* wurtzite GaN (P63mc), Ca on Ga's site next to Fe on Ga's site, charge +1, spin 5/2, about Cs symmetry, nucleus: N with 3 Ga at 1.97 Å and 1 Ca at 2.31 Å, 5.3 Å from the atom with the most spin: r²SCAN on HSE06 geometries (remark: the ground state is unsure; in a test radical the isotropic part was over 25% off the all-electron value) ¹⁴N isotropic hyperfine coupling constant 7.76 MHz, ¹⁴N anisotropic hyperfine constant b (A∥ = a + 2b) 5.74 MHz
* wurtzite AlN (P6$_3$mc), Ge–Hf complex (Ge$_\text{Al}$–Hf$_\text{Al}$), charge -1, spin 1/2, about Cs symmetry, nucleus: N with 4 Al at 1.89 to 1.91 Å, 3.5 Å from the atom with the most spin, mean of 2 alike: HSE06 ¹⁴N isotropic hyperfine coupling constant 6.31 MHz, ¹⁴N anisotropic hyperfine constant b (A∥ = a + 2b) 0.54 MHz, ¹⁴N nuclear quadrupole coupling constant 0.17 MHz, EFG asymmetry parameter η 0.58, atomic spin population (Voronoi partitioning) 0.022 electrons, s-projected spin magnetization within the atom's PAW sphere 0.002 electrons
* cubic BN (F$\bar{4}$3m), Si–H complex (Si$_\text{B}$–H$_\text{i}$), charge +1, spin 1/2, about C3v symmetry, nucleus: N with 3 B at 1.57 Å and 1 Si at 1.70 Å, 3.32 Å from the atom with the most spin: PBEsol on HSE06 geometries (remark: this charge is never the stable one) ¹⁴N isotropic hyperfine coupling constant 6.17 MHz, ¹⁴N anisotropic hyperfine constant b (A∥ = a + 2b) 0.40 MHz, ¹⁴N nuclear quadrupole coupling constant -0.65 MHz, atomic spin population (Voronoi partitioning) 0.006 electrons
* diamond-cubic Ge (Fd-3m), N on Ge's site next to a vacancy of Ge, at the measured lattice, charge -2, spin 1/2, about Cs symmetry, nucleus: N with 3 Ge at 1.94 to 1.95 Å, part of the defect, 4.18 Å from the atom with the most spin: PBEsol on HSE06 geometries (remark: probably depends on the cell's size; sensitive to the k-mesh) ¹⁴N isotropic hyperfine coupling constant 0.16 MHz, ¹⁴N anisotropic hyperfine constant b (A∥ = a + 2b) 0.26 MHz, ¹⁴N nuclear quadrupole coupling constant -4.25 MHz, atomic spin population (Voronoi partitioning) 0.005 electrons